Simulation summary

According to r2SCAN, ScCoGe (Pnma) (elements: metals) has a lowest formation energy of an A_B + B_A antisite defect pair of 2.58 eV.
According to r2SCAN, FeSi-type OsSi (P213) has a lowest formation energy of an A_B + B_A antisite defect pair of 1.91 eV.
According to r2SCAN, NaRhBi (Pnma) (elements: metals) has a lowest formation energy of an A_B + B_A antisite defect pair of 1.91 eV.
At the r2SCAN level, defect chalcopyrite zinc gallium selenide shows a lowest formation energy of an A_B + B_A antisite defect pair of 0.33 eV.
According to r2SCAN, Y2NiGaGe5 (Amm2) has a lowest formation energy of an A_B + B_A antisite defect pair of 0.00 eV.
At the r2SCAN level, La2Cu2In (P4/mbm) shows a lowest formation energy of an A_B + B_A antisite defect pair of 1.37 eV.
At the r2SCAN level, Ca3Al3N5 (P-1) shows a lowest formation energy of an A_B + B_A antisite defect pair of 2.77 eV.
At the r2SCAN+rVV10 level, KLuZnTe3 (Cmcm) shows a lowest formation energy of an A_B + B_A antisite defect pair of 1.83 eV.
At the r2SCAN level, LiSmS2 (I41/amd) (elements: metals) shows a lowest formation energy of an A_B + B_A antisite defect pair of 0.47 eV.
At the r2SCAN+rVV10 level, AsTeSe (C2/m) shows a lowest formation energy of an A_B + B_A antisite defect pair of 0.46 eV.
According to r2SCAN, Fe11Pt5 (P4/mmm) has a lowest formation energy of an A_B + B_A antisite defect pair of -0.19 eV.
According to r2SCAN, Hf2MoIn (P4/mmm) has a lowest formation energy of an A_B + B_A antisite defect pair of 1.22 eV.
At the r2SCAN+rVV10 level, Ca4CuGa3 (Pmm2) shows a lowest formation energy of an A_B + B_A antisite defect pair of -0.06 eV.
According to r2SCAN, A15 W3Si (Pm-3n) has a lowest formation energy of an A_B + B_A antisite defect pair of 2.05 eV.
According to r2SCAN+rVV10, CaSb2Te4 (R-3m) (elements: metals) has a lowest formation energy of an A_B + B_A antisite defect pair of -0.01 eV.
At the r2SCAN level, CaPtAl (Pnma) shows a lowest formation energy of an A_B + B_A antisite defect pair of 1.58 eV.